{"formula": "MgSc5Cu4Ni2", "sg": "Cm, No. 8", "xc": "HSEsol", "remark": "doubtful: it includes the strain energy of another functional's geometry", "energy of mixing ΔE_mix (reference states: MgSc5Cu6 and MgSc5Ni6, both in space group Immm) [meV per atom]": 3.629}
{"formula": "MgSc5Cu3Ni3", "sg": "Imm2, No. 44", "xc": "optPBE-vdW", "remark": "doubtful: it includes the strain energy of another functional's geometry", "energy of mixing ΔE_mix (reference states: MgSc5Cu6 and MgSc5Ni6, both in space group Immm) [meV per atom]": -0.302}